HSE06 predicts that ScSr2 in #139 (remark: doubtful: it includes the strain energy of another functional's geometry) has a formation enthalpy of 0.32 eV/atom.
HSE06 gives Pb5C4Ge in I-4m2 a formation enthalpy of 1.35 eV/atom.
r2SCAN+rVV10 gives MgHfAu2 in Fm-3m a formation enthalpy of -0.58 eV/atom.
r2SCAN predicts that PdNb2 in #129 has a formation enthalpy of -0.24 eV/atom.